| Compound | Space group | Method | Bulk modulus [GPa] |
|---|---|---|---|
| Ag3TeSe4 | No. 31 | GGA-PBEsol | 48 |
| Mg2Cd3Se2Te3 | No. 8 | PET-MAD-S 1.6 (machine-learned potential) | 41 |
| Al2TeS | No. 123 | GGA-PBEsol | 67 |
| YAlSi2 | No. 164 | GGA-PBEsol | 87 |
| Ga2Sn2Bi | No. 139 | GGA-PBEsol | 55 |
| LaAlB2O6 | No. 148 | GGA-PBEsol | 160 |
| Cu2BSe3 | No. 36 | PET-OMAD-S (machine-learned potential) | 86 |
| ScPoBr | No. 59 | BEEF-vdW | 17 |
| LuPdPb | No. 189 | SevenNet-l3i5 (machine-learned potential) | 85 |
| Cs3H2F | No. 139 | GGA-PBEsol | 14 |
| Ti5In2Sn | No. 139 | GGA-PBEsol | 116 |
| CsRb3Sr4Sb4 | No. 107 | r2SCAN meta-GGA | 16 |